| Formula | System | Functional | Unit-cell edge length a [Å] | Cell parameter along the c axis [Å] | Theoretical density [g cm⁻³] | Average nearest-neighbor distance [Å] | min. Cl–1NN distance [Å] | Maximum first-shell Cl–neighbour separation r_max [Å] | experiment |
|---|---|---|---|---|---|---|---|---|---|
| diaboleite (H₄Pb₂CuO₄Cl₂) | -2% biaxial strain parallel to (001) | DFT (PBEsol) | 5.707 | 5.555 | 5.662 | 1.498 | 2.223 | 2.520 | unstrained H4Pb2CuO4Cl2 (diaboleite, P4mm): a = 5.87, c = 5.494 Å, density 5.42 g/cm³ (single crystal, microbalance) |